Crystal & Symmetry & System & Method & Remark & Result \\
\hline
the reaction Ti(CH3)Cl3* → Ti(CH3)Cl2* + Cl* on Al-terminated Al3Ti(110) precovered with 7.1 CH3 per nm² & - & 1.4 nm² cell & RPBE//rev-vdW-DF2 & the layer has a lower arrangement that the search missed; the surface itself rearranges; the layer rearranges into a higher form than its reference, and a lower one may exist; the search may have missed a lower arrangement of the layer; the layer is metastable; a lower path may have been missed; only an estimate, as no saddle converged & transition-state energy relative to the gas-phase reactant 3.33 eV \\
gas-phase ligand-exchange reaction SnH2Cl2 + BH3 → SnH3Cl + BH2Cl & - & - & PW6B95-D3(BJ)//ωB97X-D3(BJ) & not checked against measurements & activation enthalpy at 298 K relative to the separated reactants on the singlet surface -10.2 kJ/mol \\
amorphous indium-zinc oxide (5:1 In:Zn) & - & O atom (bonded to 2 In and 2 Zn; 2.61 Å from the defect) at an O vacancy (charge +2; the missing O was bonded to 2 In and 1 Zn; nearest metals Zn at 2.3 Å, In at 2.3 Å, In at 2.5 Å, Zn at 3.0 Å and Zn at 3.1 Å) & LAK on r2SCAN geometries & such values missed their lab check; a learned potential made the glass & ¹⁷O quadrupolar coupling constant C_Q 1.30 MHz \\
trigonal Ta2N & #164 & freestanding NW (wire axis ∥ [2-1-10], D = 0.58 nm), 6 atoms per repeat, as Ta4N2 & PBEsol on rescaled r2SCAN geometries & this method missed its lab check on elements' work functions & work function 3.76 eV \\
hydroxylated (1-102) surface of α-Al2O3, with terminal and bridging OH at 4.1 and 4.1 nm⁻² respectively & - & etch step *Al + *OH + HF(g) + H2O(g) → *Al-F + H2O(g) + H2O(g) (HF turning OH into H2O, with H2O as the proton's relay), 1.22 nm² cell & rev-vdW-DF2//r2SCAN+rVV10 & not checked against measurements; a higher saddle may lie on the way; the barrier may be largely the molecule's release from another site; the saddle covers only a later part of the step & activation energy from the adsorbed state 0.78 eV; relative TS energy (separated reactants = 0) -1.76 eV; maximum energy increase from any state to any later state along the reaction path, counting desorption 3.44 eV \\
Ge–Ge bond cleavage by water in the Ge cluster model Ge(GeH3)(OH)F-GeH3 in the aqueous phase & - & 3 further explicit waters, in pure water, associative path & ωB97M-V/SMD//B3LYP-D4 & this method missed its lab check; the change with temperature is unreliable; ωB97M-V's barriers for Ge and SiGe are far above those from measured etch rates & maximum Gibbs energy rise from the reactants or any minimum to a later transition state at 80 °C 147.8 kJ/mol; log₁₀(k_TST/s⁻¹) per bond (pure H₂O, 80 °C) -9.0; maximum Gibbs energy rise from the reactants or any minimum to a later transition state at 160 °C 162.2 kJ/mol; log₁₀(k_TST/s⁻¹) per bond (pure H₂O, 160 °C) -6.6 \\
MgSiO3 glass & - & reaction Mg-O + H2 → Mg-H + H-O of one molecule with one Mg-O bond, at one 2.02 Å bond picked for a low product, with the attacked Mg bonded to 5 O, and the leaving O to 1 Si and 2 Mg at angles of 91° and 137° to the bond & r2SCAN on r2SCAN+rVV10 geometries & barely checked against measurements; a learned potential made the glass; other bonds change too; probably about 0.2 eV too low, to judge by coupled cluster on molecules; the search is unsure in glasses with a metal; counted from a lower form of the glass & relative TS energy ΔETS (w.r.t. the gas-phase reactant and guest-free glass) 2.37 eV \\
reaction AlH(CH3)2* → AlH(CH3)* + CH3* on Al-terminated θ-CuAl2(001) precovered with 1.1 iPr-amd per nm² & - & 1.83 nm² cell, iPr-amd: N,N'-diisopropylacetamidinate & optB88-vdW//rev-vdW-DF2 & this method puts whole depositions too far uphill & energy change of the surface reaction, each species adsorbed on its own -0.02 eV \\
polar orthorhombic (Pca21) ZrO2 with Be on 3.12% of the cation sites and compensating vacancies on 1.56% of the O sites & - & clamped to the polar phase's (111) plane at 0% biaxial strain, in its own lowest orientation, one quasi-random Zr31BeO63 cell & HSE06 on r2SCAN+rVV10 geometries & not checked against measurements & calculated band gap (counting any defect levels) 5.15 eV \\
gas-phase reaction cyclo[CH2CH2CHCHCHCHCHCH] → cyclo[CH2CHCHCHCHCHCHCH] + H & - & - & CCSD(T)//PBE0-D3(BJ) & - & heat of reaction, ΔH, at 298 K 248.2 kJ/mol \\
transformation of CH3C(O)OOH plus SiH(NH2)2(SiH3) into CH3COOH plus SiH(NH2)2(OSiH3) under aqueous conditions & - & undissociated molecules at 1 mol/L in pure water, no explicit solvent & ωB97M-V/C-PCM//B3LYP-D4 & checked against only a few measurements & ΔG_rxn at 25 °C -547.5 kJ/mol \\
Pt segregated to the coincidence interface between Mo(110) and body-centered cubic Ta(110) & - & one solute atom per 0.63 nm², matched at 9:8 surface cells, rotated by 19.5°, Ta strained by 1.1% and 1.1% & DFT-PBEsol & the same calculation in r2SCAN missed its lab check; an idealized interface, with no sites tried inside the Ta; an atom of the conductor has entered the other material & Δ(2γ_int) per solute atom in the Rice-Wang model, solute on the Mo fracture surface (negative = embrittling) -0.61 eV \\
SiCl4 adsorbed on Si-terminated CoSi2(111) precovered with 3.4 (Cp) per nm² & - & 1.49 nm² cell & RPBE//rev-vdW-DF2 & the same calculation in rev-vdW-DF2 missed its lab check on clean surfaces; the search may have missed a lower arrangement of the layer; the clean surface's cell may differ in width & E_ads − E_ads(clean surface), positive if weaker 0.06 eV \\
amorphous indium-zinc oxide (1:1 In:Zn) & - & random atom, defect-free & LAK ΔSCF on r2SCAN geometries & not checked against measurements; a learned potential made the glass & average O 1s BE shift for the 13 sites with 3 In and 1 Zn nearest neighbors (vs. the O mean in the defect-free film) -0.04 eV; mean shift in O 1s core-electron binding energy (ΔCEBE) across the 6 sites whose first coordination shell is 4 In, measured from the O average in the defect-free film -0.10 eV; average O 1s BE shift for the 8 sites with 1 In and 3 Zn nearest neighbors (vs. the O mean in the defect-free film) -0.04 eV; Zn 2p XPS binding-energy shift from the element's mean in the defect-free film (14-site average) 0.04 eV; Eb(Zn 2p, lowest of 14 sites) − Eb(Zn 2p, defect-free film mean) -0.32 eV; Eb(Zn 2p, highest of 14 sites) − Eb(Zn 2p, defect-free film mean) 0.43 eV \\
lone V adatom on the dehydroxylated, siloxane-reconstructed α-quartz SiO2(0001) surface & - & - & DFT-PBEsol & the same calculation in r2SCAN+rVV10 missed its lab check on barriers; the search for paths was incomplete; a saddle lies slightly off the traced path & hopping barrier along the easiest diffusion direction 0.252 eV; activation energy for surface diffusion by hopping, second-lowest-barrier direction 0.264 eV \\
C2H4/D0_23-ZrAl3(110) (Al-terminated) & - & - & RPBE//rev-vdW-DF2 & the same calculation in rev-vdW-DF2 missed its lab check on binding energies & Gibbs adsorption energy within the harmonic approximation at 200 °C and 10 Pa 0.66 eV; Gibbs adsorption energy within the harmonic approximation at 300 °C and 10 Pa 0.91 eV; Gibbs adsorption energy within the harmonic approximation at 400 °C and 10 Pa 1.15 eV \\
ZB GaAs & - & substitutional vanadium on the gallium site, charge 0, spin 1, about Td symmetry & r2SCAN on HSE06 geometries & - & total net spin on arsenic atoms -0.23 electrons; total net spin on gallium atoms 0.08 electrons; total net spin on vanadium atoms 2.14 electrons \\
wurtzite CdS & P63mc & Re on Cd's site & DD-RSH-CAM & spin-orbit coupling matters here, and is left out; less sure for a partly filled d or f shell & (+3/+2) triple donor level above the valence band 0.71 eV; (+3/+2) triple donor level below the conduction band 2.10 eV; (+2/+1) double donor level above the valence band 1.25 eV; (+2/+1) double donor level below the conduction band 1.56 eV; (+1/0) donor level above the valence band 1.91 eV; (+1/0) donor level below the conduction band 0.90 eV \\
4H-SiC & - & substitutional scandium on the silicon site complexed with substitutional beryllium on the silicon site, in its lowest form at each charge & HSEsol & not checked against measurements & relaxation volume at charge -2, Fermi level at the top of the valence band 7.4 Å³; relaxation volume for q = -2, EF at the CBM 6.7 Å³; gradient of formation energy against tensile biaxial strain, (001) plane, charge -2, p-type limit (EF at VBM) -233 meV/%; dE_f/dε for uniaxial stress ∥ [100] (ε > 0 in tension, q = -2, EF = E_VBM, min. over orientations) -92 meV/%; formation energy change per unit tensile strain under [100] uniaxial stress, highest value over orientations, q = -2, EF at the valence band maximum -90 meV/% \\
short-circuited TaC(111)/ZnO(0001)/TaC(111) capacitor with a wurtzite film and C-terminated electrodes & - & 8 cation planes thick, rock-salt TaC strained to fit the film, abrupt single-domain model & PBEsol on r2SCAN+rVV10 geometries & the same calculation in r2SCAN+rVV10 missed its lab check; carriers spilled into the film in r2SCAN+rVV10, so barriers and fields reflect a pinned band edge, not the interface; includes any change in the interface's bonding & ΔΦB for electrons (P away from electrode − P toward electrode) -1.47 eV \\
2H-MoSe2 & #194 & titanium interstitial defect & r2SCAN+rVV10 & - & titanium Bader net charge at a total defect charge of +2 1.42 e; titanium Bader net charge at a total defect charge of +1 1.29 e \\
CoCp2 adsorbed on Ge(100)-(2×1), with one OH and one H on each dimer, and every OH on the same side of the row & - & coverage 0.78 per nm², intact & rev-vdW-DF2//r2SCAN+rVV10 & not checked against measurements; the gap nearly closes, so it's sensitive to the cell and method & energy of adsorption, negative when adsorption is favorable -0.70 eV \\
aqueous cleavage of the Ge-O bond of Ge(OH)3-OSiH3 (a cluster model of SiGe's oxide) by oxalic acid & - & 3 further explicit waters, etchant at 1 mol/L, an alternative to the lowest path found, associative path & PBE0-D3(BJ)/SMD//B3LYP-D4 & this method missed its lab check & maximum Gibbs energy rise from the reactants or any minimum to a later transition state at 25 °C 52.2 kJ/mol \\
anatase TiO2 co-doped with 1 Pb and 2 Ta on Ti sites per 16 formula units & - & lowest arrangement found, stress-free, space group P1 & HSE06 on r2SCAN+rVV10 geometries & not checked against measurements & calculated band gap 2.22 eV \\